Calculated properties

Q: What does r²SCAN on HSE06 geometries give for a C-on-O substitution next to the Cu interstitial (C$_\text{O}$–Cu$_\text{i}$) in baddeleyite-type hafnium dioxide (charge 0, spin 1/2, on the O site with 4 Hf at a mean 2.20 Å, about C1 symmetry, nucleus: C with 1 Cu at 1.87 Å and 4 Hf at 2.20 to 2.33 Å, part of the defect and with the most spin)?
A: The net spin on the atom (in its Voronoi cell) is 0.603 electrons.

Task: estimate the DD-PBE0 on HSE06 geometries result for the Ir interstitial (Ir$_\text{i}$) in 4H-carborundum (4H polytype, charge 0, spin 1/2, about C1 symmetry, nucleus: Si with 3 C at 1.81 to 2.03 Å and 1 Ir at 2.14 Å, 2.87 Å from the atom with the most spin).
Answer: net spin on the atom (in its Voronoi cell) 0.026 electrons